Computed values

When intermetallic Mg14VSn (Amm2) is calculated with r²SCAN, the Vzz(V) is 2.54 ×10²¹ V/m², the EFG asymmetry parameter η at the V site is 0.25, the V quadrupolar coupling constant CQ (absolute value) is 3.19 MHz, the highest pure quadrupole resonance frequency of vanadium is 0.679 MHz, the Vzz(Sn) is -6.75 ×10²¹ V/m² and the EFG asymmetry parameter η at the Sn site is 0.89.
When Na(NH3)2NH2 (C2221) is calculated with r2SCAN+rVV10, the Vzz(Na) is 1.67 ×10²¹ V/m², the EFG asymmetry parameter η at the Na site is 0.50, the Na quadrupolar coupling constant CQ (absolute value) is 4.21 MHz and the highest pure quadrupole resonance frequency of sodium is 2.19 MHz.
We ran r2SCAN+rVV10 on C16H19BrN2O2 (P21) and found that its Vzz(Br) is 75.0 ×10²¹ V/m², its EFG asymmetry parameter η at the Br site is 0.12, its Br quadrupolar coupling constant CQ (absolute value) is 560 MHz and its highest pure quadrupole resonance frequency of bromine is 280 MHz.
When Mg3Zn2In (Cmmm) is calculated with r²SCAN, the Vzz(In) is -2.26 ×10²¹ V/m², the EFG asymmetry parameter η at the In site is 0.38, the In quadrupolar coupling constant CQ (absolute value) is 42.2 MHz and the highest pure quadrupole resonance frequency of indium is 6.94 MHz.
We ran r²SCAN on Ca5MnP4 (calcium manganese phosphide) (Cm) and found that its Vzz(Mn) is 1.20 ×10²¹ V/m², its EFG asymmetry parameter η at the Mn site is 0.12, its Mn quadrupolar coupling constant CQ (absolute value) is 9.60 MHz and its highest pure quadrupole resonance frequency of manganese is 2.87 MHz.
When La2GeTe (Pmmn) is calculated with r2SCAN+rVV10, the Vzz(Ge) is 3.38 ×10²¹ V/m², the EFG asymmetry parameter η at the Ge site is 0.42, the Ge quadrupolar coupling constant CQ (absolute value) is 16.0 MHz, the highest pure quadrupole resonance frequency of germanium is 2.63 MHz, the Vzz(Te) is -3.86 ×10²¹ V/m² and the EFG asymmetry parameter η at the Te site is 0.18.
When potassium tin trichloride (KSnCl3) (R3c) is calculated with r2SCAN+rVV10, the Vzz(Cl) is 10.9 ×10²¹ V/m², the EFG asymmetry parameter η at the Cl site is 0.19, the Cl quadrupolar coupling constant CQ (absolute value) is 21.5 MHz and the highest pure quadrupole resonance frequency of chlorine is 10.8 MHz.
We ran r2SCAN+rVV10 on C9H9F3N2O3S (P21) and found that its Vzz(S) is -26.9 ×10²¹ V/m², its EFG asymmetry parameter η at the S site is 0.66, its S quadrupolar coupling constant CQ (absolute value) is 45.1 MHz and its highest pure quadrupole resonance frequency of sulfur is 24.1 MHz.
We ran r²SCAN on ZrTaB4 (zirconium tantalum boride) (P6/mmm) and found that its Vzz(Zr) is 4.83 ×10²¹ V/m², its EFG asymmetry parameter η at the Zr site is 0.00, its Zr quadrupolar coupling constant CQ (absolute value) is 20.6 MHz, its highest pure quadrupole resonance frequency of zirconium is 6.17 MHz, its Vzz(Ta) is 4.76 ×10²¹ V/m² and its EFG asymmetry parameter η at the Ta site is 0.00.
We ran r²SCAN on intermetallic Cr2NiIr9 (P4/mmm) and found that its Vzz(Cr) is -0.44 ×10²¹ V/m², its EFG asymmetry parameter η at the Cr site is 0.00, its Cr quadrupolar coupling constant CQ (absolute value) is 1.59 MHz, its highest pure quadrupole resonance frequency of chromium is 0.793 MHz, its Vzz(Ni) is -0.56 ×10²¹ V/m² and its EFG asymmetry parameter η at the Ni site is 0.00.
We ran r2SCAN+rVV10 on Cs3ScU2Te6 (C2/m) and found that its Vzz(Sc) is -0.35 ×10²¹ V/m², its EFG asymmetry parameter η at the Sc site is 0.73, its Sc quadrupolar coupling constant CQ (absolute value) is 1.86 MHz and its highest pure quadrupole resonance frequency of scandium is 0.376 MHz.
When Ba3Zn2Bi4 (C2/m) is calculated with r2SCAN+rVV10, the Vzz(Zn) is -0.72 ×10²¹ V/m², the EFG asymmetry parameter η at the Zn site is 0.35, the Zn quadrupolar coupling constant CQ (absolute value) is 2.11 MHz and the highest pure quadrupole resonance frequency of zinc is 0.619 MHz.